[r²SCAN] EuHgPb (P63mc), (10-10) surface plane, d_slab = 8.6 Å: calculated bandgap energy = 0.00 eV
[r²SCAN] ZrNi2Ga, (110)-oriented slab, thickness ≈ 8 Å: calculated bandgap energy = 0.00 eV
[LDA] Nb4Au (C2/m), (001) surface plane, d_slab = 21.7 Å: calculated bandgap energy = 0.00 eV
[r2SCAN+rVV10] CaCu2Si (R-3m): calculated bandgap energy = 0.00 eV
[WC] AgIn2AsSe2 (I-4m2), (100) surface, 6.4 Å film: calculated bandgap energy = 0.00 eV
[SCAN+rVV10] ordered W0.8Mo0.2Si2 (C2/m): calculated bandgap energy = 0.00 eV
[optB86b-vdW] TaV2Ir3Rh3Co3 (P-1): calculated bandgap energy = 0.00 eV
[HSE06] NiTaO4 (I41md), (110) surface plane, d_slab = 11.6 Å: calculated bandgap energy = 2.04 eV
[HSE06] K2CaSn2S4 (C2/m), (010) surface plane, d_slab = 4.0 Å: calculated bandgap energy = 2.19 eV
[PBEsol] FeBi2 (I4/mcm), (101) surface plane, d_slab = 8.7 Å: calculated bandgap energy = 0.00 eV
[HSEsol] CrPd4 (I4/m), (001) surface, 5.8 Å film (remark: not the ground state): calculated bandgap energy = 0.00 eV
[r²SCAN] Sr3PbO5 (P-43m): calculated bandgap energy = 0.82 eV
[PBEsol] Ti12Cu3Ni (I4/mmm): calculated bandgap energy = 0.00 eV
[HISS] Z phase (NbCrN), (101) surface plane, d_slab = 11.1 Å: calculated bandgap energy = 0.00 eV
[r2SCAN+rVV10] Hf2TiSnZn2N2 (Amm2): calculated bandgap energy = 0.00 eV
[AM05] Tl2HgBr4 (C2/m), (001) surface plane, d_slab = 7.7 Å: calculated bandgap energy = 2.56 eV